{"compound": "chalcopyrite-type ZnGeP2", "system": "carriers: holes", "method": "PBEsol, with HSE06's band energies", "hole mobility μh along the most favorable axis, calculated with full matrix elements [cm²/Vs]": 550, "in-plane hole mobility (ab plane of a tetragonal, trigonal or hexagonal crystal) [cm²/Vs]": 440, "c-axis hole mobility (tetragonal, trigonal or hexagonal crystal) [cm²/Vs]": 550, "product of the hole mobility and the 3/2 power of the relative DOS effective mass [cm²/Vs]": 160, "hole transport lifetime τtr [fs]": 120, "magnitude of the Seebeck coefficient at a hole concentration of 10¹⁸ cm⁻³ in that model [μV/K]": 370}